Relaxed structures from a DFT study of Mg at the coincidence interface of Cu(111) with C-terminated 3C-SiC(-1-1-1)

They can include metastable forms and reference structures, such as a clean host or a free molecule. Learned potentials proposed many of the starting structures, and made any amorphous part.

A periodic cell (C36Cu90MgSi36), relaxed in r2SCAN with the first 31 atoms held:
163
Lattice="8.8487 2.1895 0 -6.3205 6.5684 0 0 0 24.6943" pbc="T T T"
C 0.001 0.001 20.831
C 5.888 1.471 20.833
C -2.095 2.19 20.832
C 0.859 2.926 20.833
C 3.794 3.65 20.831
C -1.263 5.11 20.837
C 1.683 5.849 20.832
C 4.634 6.554 20.833
C -3.376 7.291 20.832
Si -0.4 1.711 21.481
Si 2.542 2.426 21.503
Si 5.48 3.178 21.503
Si -2.523 3.886 21.495
Si 0.427 4.63 21.495
Si 3.36 5.346 21.503
Si -4.638 6.063 21.481
Si -1.692 6.813 21.495
Si 1.25 7.556 21.481
Cu 0.001 0.001 23.526
Cu -1.202 2.199 23.702
Cu 1.297 2.203 23.661
Cu 3.759 2.185 23.695
Cu 6.296 2.212 23.661
Cu 2.542 4.413 23.695
Cu 5.08 4.353 23.695
Cu -3.814 6.512 23.702
Cu 3.789 6.536 23.661
Cu 1.228 6.618 23.702
Cu -2.509 4.327 23.794
Cu 0.038 4.422 23.794
Cu -1.317 6.581 23.794
Cu 0.054 1.43 1.046
Cu 1.3 8.026 1.05
Cu 2.577 1.426 1.09
Cu 5.096 1.461 1.112
Cu -1.215 3.625 1.118
Cu 1.319 3.616 1.104
Cu 3.83 3.628 1.108
Cu 6.363 3.643 1.089
Cu -5.033 5.805 1.053
Cu -2.499 5.807 1.122
Cu 0.034 5.832 1.119
Cu 2.55 5.815 1.088
Cu 5.074 5.808 1.112
Cu 1.341 0.679 3.131
Cu 0.082 2.864 3.146
Cu 7.664 2.88 3.129
Cu 2.596 7.259 3.131
Cu -2.459 2.879 3.161
Cu 2.61 2.867 3.161
Cu 5.135 2.89 3.165
Cu -3.73 5.064 3.158
Cu -1.189 5.067 3.166
Cu 1.337 5.061 3.159
Cu 3.852 5.064 3.164
Cu -2.448 7.258 3.165
Cu 0.079 7.27 3.153
Cu -1.156 2.124 5.206
Cu 1.377 2.115 5.211
Cu 3.911 2.127 5.223
Cu 6.435 2.133 5.211
Cu -2.422 4.317 5.214
Cu 0.109 4.305 5.212
Cu 2.633 4.307 5.224
Cu 5.158 4.323 5.224
Cu -6.209 6.503 5.199
Cu -3.679 6.506 5.213
Cu -1.145 6.507 5.216
Cu 1.377 6.504 5.207
Cu 3.894 6.507 5.213
Cu 0.14 1.369 7.264
Cu 2.682 1.374 7.28
Cu 5.211 1.379 7.283
Cu 1.405 3.548 7.274
Cu -1.126 3.561 7.275
Cu 3.933 3.561 7.291
Cu 6.456 3.572 7.272
Cu 0.156 5.743 7.27
Cu 2.673 5.747 7.273
Cu -4.91 5.758 7.265
Cu -2.373 5.758 7.269
Cu 5.195 5.764 7.279
Cu 1.412 7.942 7.261
Cu 1.44 0.631 9.332
Cu -2.372 2.838 9.343
Cu 0.154 2.794 9.331
Cu 7.746 2.812 9.323
Cu -3.6 5.039 9.333
Cu -1.063 4.996 9.335
Cu 1.46 4.966 9.339
Cu 0.203 7.172 9.328
Cu 2.717 7.193 9.329
Cu 2.707 2.793 9.364
Cu 5.237 2.828 9.361
Cu 3.973 5.01 9.35
Cu -2.315 7.196 9.352
Cu -6.165 6.459 11.349
Cu 6.554 1.963 11.366
Cu -1.18 2.058 11.386
Cu 1.347 2.085 11.403
Cu 0.232 4.18 11.422
Cu 2.81 4.255 11.425
Cu -2.281 4.35 11.411
Cu -0.944 6.34 11.419
Cu 1.564 6.347 11.363
Cu -3.616 6.525 11.377
Cu 4.084 6.519 11.371
Cu 5.294 4.339 11.462
Mg 4.064 2.028 11.737
C -1.284 5.128 13.242
C 2.921 0.765 13.274
C 5.853 1.479 13.255
C 8.814 2.213 13.325
C 0.801 2.945 13.26
C 3.763 3.678 13.254
C -4.23 4.412 13.309
C 6.704 4.407 13.262
C 1.663 5.853 13.31
Si -0.457 1.723 13.881
Si 2.473 2.468 13.9
Si 5.461 3.193 13.892
Si -2.551 3.916 13.892
Si 0.398 4.646 13.894
Si 3.351 5.382 13.888
Si -4.664 6.113 13.886
Si -1.716 6.815 13.895
Si 1.231 7.561 13.875
C -0.446 1.725 15.79
C 2.506 2.454 15.79
C 5.456 3.179 15.787
C -2.541 3.911 15.793
C 0.4 4.636 15.794
C 3.356 5.369 15.793
C -4.652 6.103 15.795
C -1.704 6.825 15.789
C 1.238 7.556 15.789
Si 1.24 1.232 16.415
Si 4.193 1.96 16.413
Si 7.146 2.69 16.412
Si -0.859 3.422 16.424
Si 2.089 4.157 16.419
Si 5.041 4.884 16.416
Si -2.97 5.61 16.42
Si -0.017 6.34 16.419
Si 2.93 7.073 16.41
C 1.253 1.228 18.31
C 4.199 1.954 18.307
C 7.152 2.686 18.308
C -0.849 3.417 18.316
C 2.098 4.149 18.312
C 5.051 4.872 18.311
C -2.96 5.601 18.313
C -0.014 6.337 18.313
C 2.938 7.065 18.308
Si 2.937 0.733 18.937
Si 5.887 1.472 18.937
Si -2.109 2.199 18.939
Si 8.839 2.198 18.93
Si 0.839 2.929 18.939
Si 3.784 3.658 18.938
Si -1.273 5.117 18.946
Si 1.673 5.853 18.938
Si 4.623 6.572 18.937

A periodic cell (C36Cu90MgSi36), relaxed in r2SCAN with the first 31 atoms held:
163
Lattice="8.8487 2.1895 0 -6.3205 6.5684 0 0 0 24.6943" pbc="T T T"
C 0.001 0.001 20.831
C 5.888 1.471 20.833
C -2.095 2.19 20.832
C 0.859 2.926 20.833
C 3.794 3.65 20.831
C -1.263 5.11 20.837
C 1.683 5.849 20.832
C 4.634 6.554 20.833
C -3.376 7.291 20.832
Si -0.4 1.711 21.481
Si 2.542 2.426 21.503
Si 5.48 3.178 21.503
Si -2.523 3.886 21.495
Si 0.427 4.63 21.495
Si 3.36 5.346 21.503
Si -4.638 6.063 21.481
Si -1.692 6.813 21.495
Si 1.25 7.556 21.481
Cu 0.001 0.001 23.526
Cu -1.202 2.199 23.702
Cu 1.297 2.203 23.661
Cu 3.759 2.185 23.695
Cu 6.296 2.212 23.661
Cu 2.542 4.413 23.695
Cu 5.08 4.353 23.695
Cu -3.814 6.512 23.702
Cu 3.789 6.536 23.661
Cu 1.228 6.618 23.702
Cu -2.509 4.327 23.794
Cu 0.038 4.422 23.794
Cu -1.317 6.581 23.794
Cu 0.033 1.373 1.043
Cu 2.556 1.37 1.092
Cu 5.074 1.407 1.116
Cu -1.236 3.57 1.115
Cu 1.296 3.56 1.105
Cu 3.808 3.572 1.107
Cu 6.341 3.586 1.088
Cu -5.054 5.75 1.051
Cu -2.519 5.754 1.123
Cu 0.01 5.779 1.123
Cu 2.528 5.76 1.089
Cu 5.054 5.753 1.107
Cu 1.277 7.971 1.056
Cu 1.298 0.573 3.131
Cu 0.04 2.757 3.146
Cu 7.624 2.775 3.131
Cu 2.554 7.153 3.135
Cu -2.499 2.774 3.157
Cu 2.568 2.761 3.161
Cu 5.093 2.785 3.167
Cu -3.771 4.96 3.155
Cu -1.23 4.959 3.169
Cu 1.293 4.955 3.159
Cu 3.812 4.958 3.16
Cu -2.489 7.154 3.168
Cu 0.035 7.164 3.159
Cu -1.217 1.966 5.21
Cu 1.317 1.959 5.21
Cu 3.848 1.972 5.225
Cu 6.373 1.977 5.213
Cu 0.049 4.147 5.217
Cu -2.484 4.162 5.214
Cu 2.57 4.152 5.22
Cu 5.099 4.168 5.221
Cu -1.208 6.349 5.22
Cu 1.312 6.348 5.208
Cu 3.835 6.348 5.21
Cu -3.738 6.352 5.214
Cu 2.58 8.537 5.203
Cu 0.065 1.163 7.271
Cu 2.6 1.17 7.287
Cu 1.324 3.34 7.281
Cu -1.205 3.351 7.276
Cu 3.85 3.363 7.282
Cu 6.374 3.361 7.276
Cu -4.985 5.548 7.258
Cu 0.073 5.536 7.273
Cu 2.588 5.543 7.268
Cu -2.45 5.55 7.281
Cu 5.116 5.557 7.279
Cu -1.191 7.739 7.28
Cu 1.331 7.737 7.26
Cu 1.355 0.353 9.334
Cu 5.117 2.57 9.348
Cu 7.64 2.558 9.323
Cu -1.153 4.722 9.348
Cu 1.353 4.715 9.345
Cu -3.684 4.77 9.335
Cu 3.864 4.775 9.34
Cu 6.371 4.757 9.34
Cu 0.103 6.92 9.331
Cu 2.616 6.942 9.317
Cu 0.066 2.524 9.357
Cu 2.603 2.554 9.367
Cu -2.417 6.943 9.352
Cu 2.504 8.332 11.332
Cu -1.35 1.749 11.382
Cu 6.327 1.701 11.359
Cu -2.377 3.946 11.431
Cu 0.168 3.879 11.44
Cu 2.707 3.991 11.428
Cu 5.087 3.98 11.441
Cu -1.084 6.034 11.402
Cu -3.594 6.122 11.42
Cu 1.438 6.102 11.357
Cu 3.972 6.264 11.376
Cu 3.904 1.717 11.454
Mg 1.313 1.623 11.688
C 2.94 0.829 13.23
C 0.005 0.112 13.281
C 5.887 1.536 13.309
C -2.129 2.274 13.259
C 0.83 3.023 13.291
C 3.791 3.742 13.261
C -4.208 4.473 13.278
C -1.272 5.176 13.277
C 1.685 5.926 13.327
Si -0.449 1.799 13.901
Si 2.536 2.54 13.902
Si 5.47 3.234 13.887
Si -2.537 3.97 13.905
Si 0.419 4.716 13.907
Si 3.371 5.443 13.882
Si -4.641 6.163 13.884
Si -1.697 6.887 13.878
Si 1.266 7.634 13.872
C -0.431 1.767 15.796
C 2.524 2.494 15.79
C 5.47 3.224 15.791
C -2.53 3.948 15.799
C 0.415 4.685 15.805
C 3.374 5.413 15.792
C -4.634 6.146 15.786
C -1.695 6.867 15.785
C 1.262 7.607 15.79
Si 1.258 1.273 16.413
Si 4.211 1.998 16.415
Si 7.157 2.731 16.417
Si -0.845 3.465 16.428
Si 2.104 4.199 16.418
Si 5.053 4.92 16.422
Si -2.953 5.649 16.42
Si -0.004 6.387 16.415
Si 2.946 7.113 16.411
C 1.262 1.25 18.307
C 4.208 1.978 18.31
C 7.161 2.711 18.311
C -0.84 3.441 18.318
C 2.108 4.173 18.312
C 5.058 4.896 18.315
C -2.953 5.624 18.313
C -0.005 6.364 18.312
C 2.949 7.09 18.308
Si -0.002 0.03 18.93
Si 2.946 0.754 18.938
Si 5.894 1.494 18.939
Si -2.103 2.22 18.941
Si 0.847 2.95 18.939
Si 3.792 3.678 18.939
Si -4.217 4.403 18.939
Si -1.265 5.14 18.945
Si 1.681 5.875 18.937

A periodic cell (C36Cu90MgSi36), relaxed in r2SCAN with the first 31 atoms held:
163
Lattice="8.8487 2.1895 0 -6.3205 6.5684 0 0 0 24.6943" pbc="T T T"
C 0.001 0.001 20.831
C 5.888 1.471 20.833
C -2.095 2.19 20.832
C 0.859 2.926 20.833
C 3.794 3.65 20.831
C -1.263 5.11 20.837
C 1.683 5.849 20.832
C 4.634 6.554 20.833
C -3.376 7.291 20.832
Si -0.4 1.711 21.481
Si 2.542 2.426 21.503
Si 5.48 3.178 21.503
Si -2.523 3.886 21.495
Si 0.427 4.63 21.495
Si 3.36 5.346 21.503
Si -4.638 6.063 21.481
Si -1.692 6.813 21.495
Si 1.25 7.556 21.481
Cu 0.001 0.001 23.526
Cu -1.202 2.199 23.702
Cu 1.297 2.203 23.661
Cu 3.759 2.185 23.695
Cu 6.296 2.212 23.661
Cu 2.542 4.413 23.695
Cu 5.08 4.353 23.695
Cu -3.814 6.512 23.702
Cu 3.789 6.536 23.661
Cu 1.228 6.618 23.702
Cu -2.509 4.327 23.794
Cu 0.038 4.422 23.794
Cu -1.317 6.581 23.794
Cu 0.03 1.45 1.047
Cu -5.057 5.825 1.05
Cu 1.275 8.046 1.048
Cu 2.553 1.445 1.088
Cu 5.072 1.481 1.109
Cu -1.237 3.645 1.118
Cu 1.295 3.634 1.106
Cu 3.806 3.648 1.107
Cu 6.34 3.664 1.089
Cu -2.523 5.827 1.118
Cu 2.526 5.834 1.085
Cu 5.051 5.828 1.109
Cu 0.01 5.851 1.118
Cu 1.293 0.719 3.126
Cu 0.036 2.903 3.149
Cu 7.618 2.918 3.129
Cu 2.55 7.295 3.126
Cu -2.504 2.919 3.16
Cu 2.565 2.903 3.159
Cu 5.09 2.928 3.162
Cu -3.774 5.103 3.15
Cu -1.235 5.105 3.164
Cu 1.292 5.098 3.156
Cu 3.807 5.103 3.161
Cu -2.493 7.296 3.161
Cu 0.033 7.307 3.151
Cu -1.226 2.18 5.207
Cu 1.31 2.172 5.209
Cu 3.846 2.181 5.221
Cu 6.368 2.19 5.212
Cu -2.489 4.378 5.212
Cu 0.042 4.362 5.21
Cu 2.568 4.359 5.218
Cu 5.093 4.379 5.222
Cu -6.278 6.556 5.192
Cu -3.75 6.565 5.203
Cu -1.212 6.563 5.213
Cu 1.31 6.558 5.204
Cu 3.831 6.564 5.204
Cu 0.047 1.435 7.248
Cu 2.591 1.453 7.276
Cu 5.126 1.45 7.284
Cu -1.216 3.638 7.271
Cu 1.315 3.623 7.271
Cu 3.848 3.635 7.287
Cu 6.367 3.645 7.281
Cu -4.998 5.834 7.258
Cu -2.469 5.846 7.262
Cu 0.066 5.816 7.268
Cu 2.594 5.819 7.254
Cu 5.112 5.841 7.276
Cu 1.323 8.008 7.259
Cu 1.327 0.724 9.325
Cu 0.04 2.869 9.313
Cu 7.636 2.881 9.319
Cu -3.71 5.14 9.327
Cu -1.199 5.107 9.323
Cu 1.363 5.069 9.318
Cu 3.878 5.105 9.338
Cu 0.097 7.248 9.343
Cu 2.62 7.28 9.315
Cu -2.475 2.931 9.357
Cu 2.59 2.903 9.359
Cu 5.128 2.912 9.361
Cu -2.432 7.312 9.351
Cu -6.26 6.547 11.341
Cu 6.369 2.046 11.384
Cu -1.318 2.081 11.364
Cu 1.272 2.181 11.394
Cu -2.466 4.441 11.427
Cu 2.719 4.377 11.432
Cu 1.466 6.491 11.36
Cu -1.183 6.551 11.445
Cu 3.975 6.61 11.368
Cu -3.7 6.665 11.377
Cu 3.846 2.201 11.484
Mg 0.068 4.32 11.512
Cu 5.158 4.352 11.48
C 3.788 3.654 13.237
C -1.265 5.12 13.24
C 2.946 0.751 13.288
C 8.839 2.192 13.326
C 0.822 2.94 13.279
C -4.211 4.393 13.29
C 6.722 4.388 13.267
C 1.67 5.816 13.277
C -0.43 8.017 13.283
Si -0.434 1.707 13.878
Si 2.509 2.451 13.878
Si 5.472 3.157 13.872
Si -2.534 3.898 13.891
Si 3.37 5.359 13.87
Si -4.643 6.095 13.879
Si -1.698 6.817 13.9
Si 1.26 7.535 13.874
Si 0.419 4.634 13.963
C -0.433 1.711 15.79
C 2.523 2.443 15.785
C 5.47 3.165 15.78
C -2.529 3.899 15.792
C 0.411 4.626 15.823
C 3.369 5.354 15.781
C -4.635 6.089 15.792
C -1.69 6.813 15.797
C 1.258 7.538 15.79
Si 1.257 1.222 16.409
Si 4.206 1.951 16.413
Si 7.158 2.676 16.407
Si -0.854 3.403 16.43
Si 2.111 4.141 16.423
Si 5.053 4.868 16.409
Si -2.956 5.599 16.421
Si -0.007 6.338 16.431
Si 2.947 7.06 16.408
C 1.262 1.22 18.307
C 4.207 1.948 18.309
C 7.16 2.678 18.306
C -0.842 3.409 18.319
C 2.107 4.143 18.314
C 5.057 4.865 18.307
C -2.953 5.594 18.314
C -0.006 6.331 18.32
C 2.948 7.057 18.306
Si -0.002 0.002 18.927
Si 5.893 1.468 18.939
Si -2.104 2.191 18.938
Si 0.847 2.922 18.939
Si 3.792 3.652 18.938
Si -1.267 5.111 18.947
Si 1.682 5.847 18.939
Si 4.631 6.565 18.937
Si -3.376 7.296 18.937

A periodic cell (C36Cu90MgSi36), relaxed in r2SCAN with the first 31 atoms held:
163
Lattice="8.8487 2.1895 0 -6.3205 6.5684 0 0 0 24.6943" pbc="T T T"
C 0.001 0.001 20.831
C 5.888 1.471 20.833
C -2.095 2.19 20.832
C 0.859 2.926 20.833
C 3.794 3.65 20.831
C -1.263 5.11 20.837
C 1.683 5.849 20.832
C 4.634 6.554 20.833
C -3.376 7.291 20.832
Si -0.4 1.711 21.481
Si 2.542 2.426 21.503
Si 5.48 3.178 21.503
Si -2.523 3.886 21.495
Si 0.427 4.63 21.495
Si 3.36 5.346 21.503
Si -4.638 6.063 21.481
Si -1.692 6.813 21.495
Si 1.25 7.556 21.481
Cu 0.001 0.001 23.526
Cu -1.202 2.199 23.702
Cu 1.297 2.203 23.661
Cu 3.759 2.185 23.695
Cu 6.296 2.212 23.661
Cu 2.542 4.413 23.695
Cu 5.08 4.353 23.695
Cu -3.814 6.512 23.702
Cu 3.789 6.536 23.661
Cu 1.228 6.618 23.702
Cu -2.509 4.327 23.794
Cu 0.038 4.422 23.794
Cu -1.317 6.581 23.794
Cu -5.163 5.833 1.04
Cu -0.072 1.455 1.054
Cu 2.448 1.454 1.088
Cu 4.967 1.486 1.108
Cu -1.336 3.649 1.121
Cu 1.192 3.639 1.114
Cu 3.701 3.655 1.109
Cu 6.237 3.668 1.089
Cu -2.626 5.835 1.114
Cu 2.42 5.839 1.091
Cu 4.948 5.836 1.103
Cu -0.095 5.854 1.124
Cu 1.169 8.048 1.056
Cu 1.094 0.729 3.128
Cu 7.42 2.931 3.135
Cu -3.976 5.119 3.145
Cu 2.351 7.311 3.132
Cu -2.7 2.933 3.157
Cu -0.159 2.917 3.156
Cu 2.366 2.919 3.163
Cu 4.892 2.94 3.162
Cu -1.434 5.116 3.166
Cu 1.095 5.111 3.167
Cu 3.611 5.119 3.161
Cu -2.692 7.309 3.156
Cu -0.166 7.317 3.158
Cu -1.513 2.201 5.206
Cu 1.02 2.192 5.212
Cu 3.55 2.205 5.216
Cu 6.077 2.204 5.215
Cu 8.598 2.2 5.205
Cu -2.788 4.396 5.21
Cu -0.25 4.383 5.217
Cu 2.28 4.385 5.226
Cu 4.805 4.4 5.218
Cu -4.043 6.586 5.206
Cu -1.51 6.578 5.213
Cu 1.017 6.576 5.215
Cu 3.534 6.585 5.211
Cu -0.333 1.472 7.261
Cu 2.206 1.488 7.278
Cu 4.729 1.475 7.261
Cu -1.604 3.662 7.264
Cu 0.936 3.655 7.273
Cu 3.471 3.672 7.286
Cu 5.995 3.664 7.269
Cu -0.326 5.841 7.275
Cu -5.387 5.862 7.271
Cu -2.863 5.861 7.275
Cu 2.198 5.851 7.287
Cu 4.717 5.865 7.281
Cu 0.94 8.03 7.274
Cu 0.867 0.786 9.326
Cu -0.427 2.926 9.324
Cu 4.67 2.935 9.33
Cu 7.187 2.913 9.334
Cu -1.695 5.118 9.326
Cu 5.896 5.124 9.331
Cu -4.22 5.155 9.35
Cu -2.931 7.339 9.339
Cu -0.42 7.296 9.312
Cu 2.145 2.966 9.359
Cu 0.853 5.097 9.351
Cu 3.379 5.147 9.369
Cu 2.124 7.314 9.363
Cu -1.802 2.161 11.351
Cu 3.345 2.192 11.449
Cu 5.845 2.156 11.36
Cu 0.795 2.349 11.367
Cu 8.477 2.282 11.361
Cu -3.126 4.339 11.398
Cu 4.536 4.31 11.41
Cu -0.643 4.36 11.384
Cu -1.872 6.51 11.404
Cu -4.263 6.684 11.407
Cu 2.052 4.435 11.504
Cu 3.346 6.614 11.488
Mg 0.669 6.569 11.588
C -3.273 7.292 13.24
C -2.021 2.183 13.326
C 0.933 2.917 13.303
C 3.887 3.619 13.273
C -4.132 4.372 13.268
C -1.168 5.118 13.25
C 1.807 5.817 13.28
C -6.223 6.562 13.312
C -0.3 8 13.276
Si -0.337 1.699 13.882
Si 2.608 2.42 13.889
Si 5.579 3.138 13.881
Si -2.44 3.888 13.876
Si 0.512 4.612 13.889
Si 3.477 5.327 13.895
Si -4.543 6.074 13.887
Si -1.593 6.813 13.892
Si 1.384 7.544 13.93
C -0.357 1.698 15.797
C 2.594 2.424 15.791
C 5.542 3.148 15.792
C -2.465 3.893 15.786
C 0.483 4.62 15.791
C 3.443 5.341 15.793
C -4.566 6.078 15.791
C -1.624 6.805 15.79
C 1.332 7.528 15.809
Si 1.323 1.211 16.417
Si 4.274 1.94 16.419
Si 7.225 2.672 16.419
Si -0.784 3.401 16.415
Si 2.168 4.13 16.414
Si 5.124 4.855 16.414
Si -2.889 5.589 16.42
Si 0.056 6.318 16.423
Si 3.02 7.045 16.419
C 1.301 1.213 18.312
C 4.246 1.941 18.313
C 7.2 2.672 18.313
C -0.803 3.405 18.312
C 2.144 4.136 18.31
C 5.098 4.859 18.311
C -2.914 5.589 18.314
C 0.032 6.325 18.314
C 2.988 7.051 18.312
Si -2.068 2.187 18.938
Si 0.88 2.917 18.937
Si 3.825 3.646 18.938
Si -4.181 4.37 18.939
Si -1.233 5.106 18.945
Si 1.714 5.84 18.938
Si -6.287 6.565 18.932
Si -3.341 7.29 18.939
Si -0.393 8.03 18.939

A periodic cell (C36Cu90MgSi36), relaxed in r2SCAN with the first 31 atoms held:
163
Lattice="8.8487 2.1895 0 -6.3205 6.5684 0 0 0 24.6943" pbc="T T T"
C 0.001 0.001 20.831
C 5.888 1.471 20.833
C -2.095 2.19 20.832
C 0.859 2.926 20.833
C 3.794 3.65 20.831
C -1.263 5.11 20.837
C 1.683 5.849 20.832
C 4.634 6.554 20.833
C -3.376 7.291 20.832
Si -0.4 1.711 21.481
Si 2.542 2.426 21.503
Si 5.48 3.178 21.503
Si -2.523 3.886 21.495
Si 0.427 4.63 21.495
Si 3.36 5.346 21.503
Si -4.638 6.063 21.481
Si -1.692 6.813 21.495
Si 1.25 7.556 21.481
Cu 0.001 0.001 23.526
Cu -1.202 2.199 23.702
Cu 1.297 2.203 23.661
Cu 3.759 2.185 23.695
Cu 6.296 2.212 23.661
Cu 2.542 4.413 23.695
Cu 5.08 4.353 23.695
Cu -3.814 6.512 23.702
Cu 3.789 6.536 23.661
Cu 1.228 6.618 23.702
Cu -2.509 4.327 23.794
Cu 0.038 4.422 23.794
Cu -1.317 6.581 23.794
Cu 0.021 1.446 1.047
Cu -5.068 5.821 1.048
Cu 2.542 1.441 1.086
Cu 5.062 1.476 1.109
Cu -1.246 3.641 1.115
Cu 1.286 3.631 1.106
Cu 3.797 3.643 1.105
Cu 6.331 3.658 1.088
Cu -2.534 5.823 1.116
Cu 0 5.847 1.119
Cu 2.516 5.83 1.087
Cu 5.041 5.823 1.105
Cu 1.265 8.041 1.051
Cu 1.274 0.709 3.127
Cu 0.019 2.897 3.147
Cu 7.601 2.911 3.13
Cu -3.796 5.09 3.146
Cu 2.531 7.289 3.131
Cu -2.519 2.911 3.154
Cu 2.547 2.896 3.154
Cu 5.073 2.919 3.158
Cu -1.256 5.098 3.16
Cu 1.273 5.093 3.157
Cu 3.789 5.094 3.157
Cu -2.514 7.287 3.157
Cu 0.014 7.299 3.154
Cu -1.246 2.17 5.207
Cu 1.285 2.161 5.202
Cu 3.819 2.17 5.21
Cu 6.342 2.178 5.212
Cu 2.54 4.35 5.212
Cu -2.517 4.364 5.208
Cu 0.007 4.358 5.203
Cu 5.076 4.371 5.205
Cu -3.778 6.54 5.195
Cu 1.28 6.548 5.213
Cu 3.797 6.546 5.209
Cu -1.245 6.554 5.214
Cu 2.544 8.738 5.201
Cu 2.559 1.413 7.245
Cu 0.027 1.433 7.267
Cu 5.083 1.441 7.282
Cu -1.257 3.625 7.273
Cu 1.262 3.62 7.253
Cu 3.834 3.633 7.256
Cu 6.346 3.632 7.272
Cu -5.039 5.806 7.259
Cu -2.501 5.815 7.271
Cu 0.018 5.81 7.274
Cu 2.544 5.791 7.278
Cu 5.073 5.825 7.27
Cu 1.29 8 7.266
Cu 1.264 0.666 9.33
Cu -2.549 2.908 9.345
Cu -0.048 2.858 9.342
Cu 7.608 2.873 9.334
Cu -3.752 5.121 9.335
Cu -1.231 5.057 9.348
Cu 0.055 7.25 9.338
Cu 2.556 7.253 9.332
Mg 2.563 2.876 9.412
Cu 5.137 2.889 9.353
Cu 1.267 5.076 9.35
Cu 3.826 5.127 9.353
Cu -2.431 7.245 9.354
Cu 6.33 2.031 11.388
Cu -1.398 2.115 11.38
Cu 1.135 2.163 11.443
Cu -0.014 4.291 11.433
Cu 5.04 4.312 11.449
Cu -2.5 4.403 11.433
Cu -1.173 6.469 11.436
Cu 1.378 6.453 11.382
Cu 3.924 6.599 11.387
Cu -3.742 6.668 11.372
Cu 2.531 8.713 11.354
Cu 3.835 2.143 11.572
Cu 2.569 4.366 11.551
C -1.26 5.118 13.232
C 0.002 0.013 13.335
C 2.959 0.76 13.285
C 0.83 2.94 13.3
C 3.793 3.658 13.256
C -4.197 4.401 13.289
C 6.727 4.389 13.286
C 1.7 5.834 13.297
C -0.419 8.024 13.294
Si -0.432 1.711 13.888
Si 2.516 2.452 13.895
Si 5.482 3.162 13.883
Si -2.523 3.901 13.893
Si 0.423 4.64 13.9
Si 3.389 5.372 13.887
Si -4.631 6.103 13.88
Si -1.686 6.819 13.894
Si 1.274 7.546 13.882
C -0.426 1.715 15.798
C 2.529 2.446 15.794
C 5.475 3.168 15.788
C -2.522 3.904 15.793
C 0.418 4.632 15.798
C 3.379 5.358 15.79
C -4.627 6.094 15.793
C -1.683 6.814 15.794
C 1.266 7.544 15.795
Si 1.262 1.225 16.413
Si 4.213 1.952 16.415
Si 7.164 2.68 16.412
Si -0.841 3.414 16.424
Si 2.109 4.148 16.416
Si 5.063 4.871 16.415
Si -2.948 5.603 16.422
Si 0.002 6.334 16.423
Si 2.955 7.065 16.411
C 1.265 1.222 18.31
C 4.211 1.949 18.311
C 7.164 2.68 18.31
C -0.837 3.413 18.316
C 2.109 4.145 18.311
C 5.062 4.867 18.311
C -2.949 5.596 18.315
C -0.002 6.333 18.316
C 2.952 7.059 18.309
Si 0.001 0.004 18.929
Si 2.948 0.729 18.938
Si 5.897 1.468 18.938
Si -2.099 2.194 18.938
Si 0.85 2.925 18.938
Si 3.794 3.654 18.937
Si -1.263 5.113 18.946
Si 1.684 5.849 18.938
Si 4.635 6.567 18.937
